H + Br system (two neutral atoms in free space), lowest-energy electronic solution found, head-on encounter, energy as ECM by scalar-relativistic MP2 (remark: not checked against measurements) => distance of closest approach (at 1000 eV) 0.1701 Å, distance of closest approach (at 3000 eV) 0.0887 Å
sublimation of crystalline Nb4Cl16F4 as intact molecules, crystal of discrete molecules packed in P-1, 1 f.u. in the primitive cell by PBE0-D4//rev-vdW-DF2 (remark: the same calculation in rev-vdW-DF2 missed its lab check on differences between like compounds) => static sublimation energy (no vibrations) 142.4 kJ/mol, sublimation enthalpy at 298 K 137.6 kJ/mol, D4 dispersion part of the static sublimation energy 168.7 kJ/mol
oxygen vacancy (V_O) close to the interface between amorphous HfO2 and amorphous In3GaZn2O8, 0.0 Å into the amorphous HfO2 from interface 2, total charge +2, reaction: H in the O vacancy + H on a nearby anion → the vacancy + H2 by r²SCAN (remark: one path at one site in one model; the reactants have a lower arrangement; only H's modes are counted; not checked against measurements) => zero-point correction to the forward barrier (with hydrogen) -0.095 eV, zero-point correction to the forward barrier (with deuterium) -0.067 eV, zero-point correction to the reverse barrier (with hydrogen) -0.044 eV, zero-point correction to the reverse barrier (with deuterium) -0.031 eV, zero-point correction to the reaction energy (with hydrogen) -0.051 eV, zero-point correction to the reaction energy (with deuterium) -0.036 eV
bare C54-phase TiSi2(001), reaction C4H7O* → C3H7* + CO* at a full inhibitor layer of butanal (bound by butanal → C4H7O* + H*; 3.8 per nm²), 1.57 nm² of surface per supercell by r2SCAN+rVV10 (remark: this method missed its lab check on layers' densities and losses; the slab has a lower form) => activation barrier 1.55 eV
zinc blende AlN with Ca on 25% of the cation sites and Ta on 12.5% of the cation sites, stress-free, one quasi-random Al30Ca12Ta6N48 cell by HSE06 on r2SCAN+rVV10 geometries (remark: not checked against measurements) => highest filled level relative to the wurtzite phase's (aligned at the anions) -0.10 eV, lowest empty level relative to the wurtzite phase's (aligned at the anions) -0.36 eV
4H-SiC (P63mc), interstitial Pt, net spin 0 μB at charge +2 and 1 μB at charge +1 by DD-r2SCAN + one-dimensional multiphonon theory with HSE06 coupling (remark: from an extrapolated curve; such values missed their lab check badly, and real capture can be far faster) => direct multiphonon capture cross-section at 300 K (hole capture at charge +1) 4.1e-17 cm²
zinc-doped ZrO2 in the polar Pca2_1 phase, Zn on 9.38% of cation sites with compensating V_O on 4.69% of O sites, zero pressure, single Zr29Zn3O61 SQS realization, uniform (no nucleation or domain walls) switching via Pbcm with through-plane O displacement past the cations by HSE06 on r2SCAN+rVV10 geometries => calculated band gap (at the transition state) 4.68 eV
monoclinic HfO2 (P2_1/c), nitrogen incorporated on the oxygen sublattice neighboring nitrogen incorporated on the oxygen sublattice (NO–NO), charge +2, spin 1, on the O site with 3 Hf at a mean 2.08 Å and the O site with 3 Hf at a mean 2.08 Å, about C1 symmetry, nucleus: Hf with 6 O at 2.03 to 2.27 Å and 1 N at 2.33 Å, 3.11 Å from the atom with the most spin, mean of 2 alike by HSE06 => net spin on the atom (in its Voronoi cell) 0.038 electrons, net s spin on the atom (in its PAW sphere) 0.002 electrons, net p spin on the atom (in its PAW sphere) 0.004 electrons, net d spin on the atom (in its PAW sphere) 0.028 electrons
Ce-doped monoclinic Hf0.25Zr0.75O2 (P21/c) with 6.25% of cation sites substituted, relaxed lattice parameters and positions (zero stress), one Zr23Hf7Ce2O64 SQS, no configurational averaging by PBEsol (remark: not checked against measurements) => calculated band gap (counting any defect levels) 2.18 eV
the gas-phase dissociation AlH(NHMe) → AlH + NHMe by CCSD(T)//ωB97X-D3(BJ) (remark: not checked against measurements) => bond dissociation energy at 0 K 2.76 eV
the aqueous cleavage of the Si-F bond of Si(SiH3)3-F (a cluster model of silicon after a halogen's etch) by water (helped by HF), 3 further explicit waters, etchant at 1 mol/L, associative path by LC-ωPBE-D3(BJ)/SMD//B3LYP-D4 (remark: this method missed its lab check) => Gibbs energy barrier at 25 °C (largest rise from the reactants or any minimum reached first) 66.2 kJ/mol, log10 of the Eyring rate per bond in s⁻¹ (25 °C, 1 mol/L of etchant) 1.2
otherwise clean Si(001)-2×1 at ε∥ = −1.5%, reaction SiH2Cl* → SiH2* + Cl* (decomposition of an adsorbed fragment; the group's Cl moves to a surface Si atom that is three or more bonds from its site, and its Si atom bonds to a surface Si atom that is two bonds from its site) at the two atoms of one dimer (Si-SiH2Cl and Si-Cl), slab model with a 2.29 nm² lateral cell by rev-vdW-DF2//r2SCAN+rVV10 (remark: not checked against measurements; a state with two lone dangling bonds may have a lower, spin-polarized form) => reaction energy -0.31 eV
reaction [Si(OH)4] + C2H6O2 ⇌ [Si(C2H5O2)(OH)3] + H2O in aqueous solution, ligand, in any protonation state: ethylene glycol by ωB97M-V/SMD//B3LYP-D4 with no outer waters (remark: not checked against measurements, and ωB97M-V/SMD's mean absolute error on binding constants is 8.1 log units) => log10 of the equilibrium constant at 25 °C -1.7, standard Gibbs energy of reaction at 25 °C 9.9 kJ/mol
H2S adsorbed on α-quartz SiO2(10-10) with 7.6 vicinal silanols per nm², 0.76 intact molecules per nm² by RPBE-D3//r2SCAN+rVV10 (remark: the same calculation in r2SCAN+rVV10 missed its lab check) => adsorption energy (negative if bound) -0.34 eV
strained Ge0.875Sn0.125(001)-(2×1):H, lattice-matched in plane to Ge (strain −1.9%), reaction H* + H* → H2(g) (recombinative desorption) at neighbouring atoms of two dimers in one row (Ge-H and Ge-H), slab model with a 2.56 nm² lateral cell by HSE06-D3(BJ)//r2SCAN+rVV10 (remark: r2SCAN+rVV10 missed its lab check on barriers; one random arrangement of the alloy) => activation barrier 1.52 eV, reverse barrier (from the adsorbed products) 0.12 eV
solid Al(C14H28NSi3)(Et)2 (C14H28NSi3 has SMILES C[Si](C)(C)[C-]([Si](C)(C)C)[Si](C)(C)c1ccccn1), crystalline molecular solid, P-1 symmetry, primitive-cell Z = 2 by rev-vdW-DF2 (remark: this method missed its lab check on differences between like compounds; this functional's sublimation energies depend on the pseudopotentials) => static sublimation energy (no vibrations) 138.2 kJ/mol, sublimation enthalpy at 298 K (estimated as the static energy minus 2RT) 133.3 kJ/mol, energy to separate the crystal into unrelaxed molecules 143.2 kJ/mol, energy change of a free molecule on relaxing from its shape in the crystal -5.0 kJ/mol
gas-phase ion-pair formation e⁻ + SiF(OMe)2 → Si(OMe)2⁺ + F⁻ + e⁻ by PBE0-D3(BJ)//ωB97X-D3(BJ) (remark: not checked against measurements) => thermochemical threshold energy at 0 K 9.73 eV
Ba-doped anatase TiO2 with 1 Ba on the Ti sublattice and 2 H at interstitial sites per 16 f.u., lowest-energy configuration in the search, zero-stress geometry, symmetry C2, a ≤ b along the parent anatase axes, single-domain crystal at constant strain, 0 K by r2SCAN+rVV10 with PBEsol's Born charges and ε∞ (remark: this method missed its lab check) => permittivity between fields of ±1 MV/cm (along b) 41.7, polarization induced by 1 MV/cm (along b, in the stiffer sense) 3.60 μC/cm², energy density stored at 1 MV/cm (along b, in the stiffer sense) 1.80 J/cm³, polarization induced by 1 MV/cm (along b, in the softer sense) 3.61 μC/cm², energy density stored at 1 MV/cm (along b, in the softer sense) 1.80 J/cm³
BCl3/(2×1)-O/W(110) with half a monolayer of threefold-site O, 0.88 intact molecules per nm² by r2SCAN+rVV10 (remark: at best metastable, as a reacted form is lower in r2SCAN+rVV10) => shortest bond from adsorbate Cl to surface W 2.62 Å, shortest bond from adsorbate B to surface O 1.44 Å, largest change in B-Cl bond length on adsorption 0.222 Å
Nb on Mo's site beside O on S's site in free-standing monolayer 2H-MoS2 by HSE06 (remark: not checked against measurements) => formation energy when neutral (from bcc Nb, O2 gas, bcc Mo and α-S) -1.69 eV
the gas-phase reaction PH2(OiPr) → PH + iPrOH by ωB97M-V//PBE0-D3(BJ) (remark: not checked against measurements) => reaction enthalpy at 298 K 227.5 kJ/mol, Gibbs energy of reaction at 298 K and 1 bar 181 kJ/mol, Gibbs energy of reaction at 500 K and 1 bar 149 kJ/mol, Gibbs energy of reaction at 700 K and 1 bar 117 kJ/mol
cyclo[C(CH(CH3)2)CH2CH2CH(CH3)CHCH]* → cyclo[C(CH(CH3)2)CH2CH2C(CH3)CHCH]* + H* on Ru(10-15) by optB88-vdW//rev-vdW-DF2 (remark: not checked against measurements) => reaction energy (each species adsorbed separately) -0.39 eV
sp²-bonded amorphous phase of BN, reaction B-N + H2 → B-H + H-N of one molecule with one B-N bond, one 1.51 Å bond screened for low saddle-point and product energies, nearest neighbours 3 N for the attacked B and 3 B for the leaving N, whose remaining bonds lie 105° and 135° from this one by transition-state theory on r2SCAN+rVV10 (remark: not checked against measurements; the glass is a bond-switching model; the highest of 3 saddles; no tunnelling or back reaction) => log10 of the prefactor in s⁻¹ (including the zero-point term, 25 °C) 12.9, log10 of the rate constant in s⁻¹ (once the molecule is beside the bond, 400 °C) 5.3, log10 of the rate per bond in s⁻¹ (in equilibrium with the gas at 1 bar, 400 °C) -1.6, log10 of the prefactor in s⁻¹ (including the zero-point term, 400 °C) 12.8, log10 of the rate constant in s⁻¹ (once the molecule is beside the bond, 900 °C) 8.4, log10 of the rate per bond in s⁻¹ (in equilibrium with the gas at 1 bar, 900 °C) 2.2
*CH2OH → *HCHO + *H over Mo(111) by harmonic transition-state theory on r2SCAN+rVV10//rev-vdW-DF2 (remark: the same calculation in rev-vdW-DF2 missed its lab check on barriers) => log10 of the forward rate constant in s⁻¹ (200 °C) 9.6, log10 of the forward rate constant in s⁻¹ (300 °C) 10.2, log10 of the forward rate constant in s⁻¹ (400 °C) 10.6, log10 of the backward rate constant in s⁻¹ (300 °C, per site at unit coverages) 0.4
NH3* dissociation to NH2* + H* on NH/Rh(111) with 7.9 NH species/nm², slab area 1.01 × 10⁻¹⁴ cm² per cell by optB88-vdW//rev-vdW-DF2 (remark: not checked against measurements; the layer rearranges into a higher form than its reference, and a lower one may exist) => reaction energy (each species adsorbed separately) 0.93 eV
bare Cu(111) surface, one impact of a neutral 5 eV F atom, arriving at 90° to the surface plane, directed at a point 0.1 Å from the highest copper atom, line of approach 0.10 Å from top Cu and 1.36 Å from Cu 2.1 Å down from the top, target at 0 K, as the force on the impinging particle reaches its maximum by RPBE on r2SCAN geometries (remark: not checked against measurements; one trajectory, not a mean) => potential energy (relative to the slab at rest and the projectile far away) 4.07 eV
interstitial O in amorphous In2O3, at a site where it rests at charge 0 as a peroxide ion, with O bonded to In at 2.13 Å, In at 2.21 Å, and O bonded to In at 2.18 Å, In at 2.28 Å by HSE06 (remark: a learned potential made the glass; not checked against measurements, and a related check on crystals missed; a single hole may be bound too weakly; one site in one model) => transition level below conduction band (0/-1) -0.17 eV, transition level below conduction band (-1/-2) 0.79 eV, transition level above valence band (0/-1) 2.16 eV, transition level above valence band (-1/-2) 1.20 eV
(0001) face of beta-Si3N4 bearing 6.0 NH2 and 6.0 NH species per square nanometre, C atom (bonded to O and 2 C, and to N of the surface) of intact adsorbed hexafluoroacetylacetone (enol), coverage 0.67 × 10¹⁴ cm⁻² by r2SCAN ΔSCF on r2SCAN+rVV10 geometries (remark: not checked against measurements; at best metastable, as a reacted form is lower) => core-level C 1s binding-energy shift (relative to C bonded to O and 2 C in gaseous Hhfac, 1.31, 1.36 and 1.52 Å from its heavy neighbours) -2.31 eV, initial-state part of the C 1s shift (relative to C bonded to O and 2 C in gaseous Hhfac, 1.31, 1.36 and 1.52 Å from its heavy neighbours) -1.40 eV, final-state (screening) part of the C 1s shift (relative to C bonded to O and 2 C in gaseous Hhfac, 1.31, 1.36 and 1.52 Å from its heavy neighbours) -0.91 eV
B3 AlP, iron incorporated on the aluminum sublattice (FeAl) by HSE06 (remark: this method missed its lab check on levels) => emission width at 300 K (hole capture at charge -1) 0.24 eV
Mg2Rh (I4/mmm), (001) top surface, current in that plane and perpendicular to [100], single crystal with fully diffuse surfaces by r2SCAN + a Boltzmann size-effect model (remark: not checked against measurements; its bulk resistivity comes from a calculation that missed its lab check) => thin-film resistivity at 295 K (5 nm thick) 18.8 μΩ cm, thin-film resistivity at 295 K (10 nm thick) 13.7 μΩ cm, thin-film resistivity at 295 K (20 nm thick) 10.5 μΩ cm
clean α-Al2O3(0001), surface Al atom (bonded to 3 O, and to O of the adsorbate; 0.3 Å above the adsorbate-free surface's top heavy atom) beside intact adsorbed CO2, coverage 0.73 × 10¹⁴ cm⁻² by HSE06 ΔSCF on r2SCAN+rVV10 geometries => core-level Al 2p3/2 binding-energy shift (relative to the substrate's own line) 0.49 eV
Sr + Re system (two neutral atoms in free space), lowest-energy electronic solution found, head-on encounter, energy as ECM by scalar-relativistic MP2 (remark: not checked against measurements) => distance of closest approach (at 300 eV) 0.941 Å, distance of closest approach (at 1000 eV) 0.699 Å